{"formula": "wurtzite GaN", "sg": "P63mc", "case": "W interstitial, charge +2, spin 1, about Cs symmetry, nucleus: Ga with 3 N at 1.87 to 2.09 Å, 1 W at 2.38 Å and 5 Ga at 2.45 to 2.72 Å, part of the defect, 2.38 Å from the atom with the most spin", "xc": "hybrid DFT (HSE06)", "remark": "the isotropic part lacks core polarization", "principal ⁶⁹Ga hyperfine value (smallest in size) [MHz]": -270, "principal ⁶⁹Ga hyperfine value (middle in size) [MHz]": -274, "principal ⁶⁹Ga hyperfine value (largest in size) [MHz]": -291}